Computed values

compound & symmetry & functional & result \\
\hline
trigonal Ba2 Cr1 O6 Ru1 & P$\bar{3}$m1, #164 & r2SCAN & volume 13.0 Å^3/atom \\
tetragonal Al1 Ba1 Hf1 & P4/nmm, #129 & r2SCAN & enthalpy of formation -0.02 eV atom⁻¹ \\
WSi2O7 & C2 & PET-MAD, harmonic, on a structure that the potential relaxed and DFT didn't & lowest zone-center optical phonon frequency (MLIP, imaginary shown as negative) 28 1/cm; maximum phonon frequency at Γ from a machine-learned interatomic potential (no NAC) 1183 1/cm; phonon ω$_{min}$ over cell-doubling q (ML potential, < 0 if imaginary) 12 1/cm; largest imaginary phonon frequency from a machine-learning potential (given as negative, 0 if none) 0 1/cm; upper limit of the phonon spectrum predicted by an ML potential 1184 1/cm; MLIP-predicted mean phonon wavenumber 476 1/cm \\
tetragonal K1 Ni1 O2 & I$\bar{4}$2d, #122 & r2SCAN & volume 14.7 Å^3/atom \\